Calculated properties

Crystal; System; Method; Remark; H_rel (298 K, separated reactants as zero) [kJ mol⁻¹]
an intermediate of the gas-phase silylation Rh(hfac)(CO)2 + SiH2Cl2 → Rh(SiHCl2)(CO)2 + Hhfac; "singlet, whose only reacting bonds are the old Rh-O and the new Rh-Si; Hhfac: hexafluoroacetylacetone (enol), hfac: hexafluoroacetylacetonate"; ωB97M-V//ωB97X-D3(BJ); not checked against measurements; -14.0